Calculated properties

Calculations on Zn on Al's site in amorphous LaAlO3 (mean over sites) with HSE06 (remark: this method missed its lab check; a learned potential made the glass) yield an unrelaxed charge transition level from E_VBM, 0 → -1 in the 0 geometry of 2.59 eV and a vertical trap depth below the conduction band edge for q = 0 → -1 of 2.70 eV.
Calculations on amorphous Al53Y47 oxynitride with 35% N with r2SCAN+rVV10 (remark: a learned potential made the glass) yield a Cahill–Pohl κ_min at room temperature of 1.1 W m⁻¹ K⁻¹, a high-T Cahill-Watson-Pohl minimum thermal conductivity of 1.3 W m⁻¹ K⁻¹, a longitudinal speed of sound of 6.48 km s⁻¹ and a S-wave velocity of 3.47 km s⁻¹.